Calculated properties

With HSE06+D3, we obtain for C5H5FAtN [P21/m, monoclinic] an average first-shell bond length around the At site of 2.420 Å.